Calculated properties

When a-In-Ga-Zn-O (In:Ga:Zn = 2:1:1) containing an Cl_i defect (site average) is calculated with DD-PBE0 (remark: a learned potential made the glass; not checked against measurements; a lower hop is often missed; one hop doesn't show how mobile it is; the sites that gave a value needn't be typical), the minimum hopping barrier E_b of Cl in charge state -1 is 1.65 eV.
We ran DD-PBE0 on interstitial Cl in amorphous In-Zn oxide (In:Zn = 5:1) (mean over sites) (remark: a learned potential made the glass; not checked against measurements; a lower hop is often missed; one hop doesn't show how mobile it is) and found that its minimum hopping barrier E_b of Cl in charge state -1 is 1.29 eV.
When hydrogen-occupied oxygen vacancy (one H) in a-In-Hf-Zn-O, metal atomic ratio In:Hf:Zn = 3:1:2 (site average) is calculated with HSE06 hybrid DFT (remark: a learned potential made the glass; not checked against measurements), the minimum barrier for a single hop converting M–H to hydroxyl, q = +1 is 1.39 eV and the lowest barrier for a single H hop between metal atoms, charge state +1 is 1.20 eV.
We ran HISS on a-In-Ga-Zn-O (In:Ga:Zn = 2:2:1) containing an F_i defect (site average) (remark: a learned potential made the glass; not checked against measurements; a lower hop is often missed; one hop doesn't show how mobile it is) and found that its minimum hopping barrier E_b of F in charge state -1 is 0.93 eV.
We ran DD-PBE0 on a V_O filled by two H in amorphous Ga-Zn-O, Ga:Zn = 1:5 (site average) (remark: a learned potential made the glass; not checked against measurements) and found that its lowest barrier for a single H hop between metal atoms, charge state 0 is 0.80 eV, its lowest single-step E_a (2 M–H → M–H + O–H, q = 0) is 1.83 eV and its lowest energy barrier for two metal-bonded hydrogen atoms to combine into H2 in a single hop (charge state 0) is 2.18 eV.
We ran HSE06 hybrid DFT on oxygen vacancy (V_O) in amorphous indium zinc oxide with In:Zn = 1:1 (site-averaged (5 sites), O site coordinated by 3 In + 1 Zn) (remark: a learned potential made the glass; not checked against measurements) and found that its E_a,min (single vacancy hop, q = +2) is 0.56 eV.
When Cl interstitial defect in a low-density amorphous InGaZnO4 network (5.24 g cm⁻³) (site average) is calculated with HSE06 (relaxed in HSE06) (remark: a learned potential made the glass; not checked against measurements; a lower hop is often missed; one hop doesn't show how mobile it is), the minimum hopping barrier E_b of Cl in charge state -1 is 0.63 eV.
We ran HISS on Cl_O in amorphous In-Ga-Zn-O (In:Ga:Zn = 3:2:1) (site average) (remark: a learned potential made the glass; not checked against measurements; a lower hop is often missed; one hop doesn't show how mobile it is; the sites that gave a value needn't be typical) and found that its minimum hopping barrier E_b of Cl in charge state +1 is 1.98 eV.
We ran DD-PBE0 on an O vacancy holding one H in amorphous In-Al-Zn oxide (In:Al:Zn = 3:1:2) (mean over sites) (remark: a learned potential made the glass; not checked against measurements; in r2SCAN it would probably ionise first at some sites) and found that its lowest barrier for a single H hop between metal atoms, charge state +1 is 1.36 eV and its minimum barrier for a single hop converting M–H to hydroxyl, q = +1 is 1.04 eV.
We ran r2SCAN meta-GGA on interstitial molecular N2 in amorphous indium zinc oxide (In:Zn = 1:3) (averaged over sites neighbouring voids) (remark: a learned potential made the glass; not checked against measurements; a lower hop is often missed; one hop doesn't show how mobile it is; the sites that gave a value needn't be typical) and found that its lowest barrier for an elementary N2 migration step at charge 0 is 1.42 eV.
We ran r2SCAN meta-GGA on an interstitial N2 molecule in amorphous In-Ga oxide (In:Ga = 1:2) (mean over sites beside voids) (remark: a learned potential made the glass; not checked against measurements; a lower hop is often missed; one hop doesn't show how mobile it is) and found that its lowest barrier for an elementary N2 migration step at charge 0 is 1.67 eV.
We ran DD-PBE0 on interstitial O in amorphous In-Ga oxide (In:Ga = 1:1) (mean over sites) (remark: a learned potential made the glass; not checked against measurements; it may sooner change its charge at some sites; a lower hop is often missed) and found that its lowest single-hop barrier (charge -2, the spare oxide ion moves on) is 0.89 eV.
When interstitial H in amorphous In-Al oxide (In:Al = 2:1) (mean over sites) is calculated with HSE06 (relaxed in HSE06) (remark: a learned potential made the glass; not checked against measurements; only 6 of 12 sites gave a value; in r2SCAN it would probably ionise first at most sites; a larger cell would probably lower r2SCAN's barrier at some sites), the minimum barrier for a single hop converting M–H to hydroxyl, q = -1 is 1.07 eV.
We ran HISS on interstitial H in amorphous In-Sn-Zn oxide (In:Sn:Zn = 3:1:2) (mean over sites) (remark: a learned potential made the glass; not checked against measurements) and found that its E_a,min (single proton hop to another O, q = +1) is 0.67 eV.
We ran DD-PBE0 on hydrogen-occupied oxygen vacancy (one H) in a-Al-Sn-Zn-O, metal atomic ratio Al:Sn:Zn = 1:2:4 (site average) (remark: a learned potential made the glass; not checked against measurements) and found that its minimum barrier for a single hop converting M–H to hydroxyl, q = +1 is 1.32 eV and its lowest barrier for a single H hop between metal atoms, charge state +1 is 1.61 eV.
We ran DD-PBE0 on H at an interstitial site of a-InGaSnZnO (In:Ga:Sn:Zn = 2:1:1:2) (site average) (remark: a learned potential made the glass; not checked against measurements; only 9 of 18 sites gave a value; in r2SCAN it would probably ionise first at some sites; a larger cell would probably lower r2SCAN's barrier at most sites) and found that its minimum barrier for a single hop converting M–H to hydroxyl, q = -1 is 1.17 eV.